{"formula": "Ga4Al3P7", "sg": "R3m", "case": "R3m order with 43% unlike pairs", "xc": "PET-OMAD-S (machine-learned potential)", "E_rel (reference: R3m ordering, 29% unlike pairs) [meV/atom]": 0.701}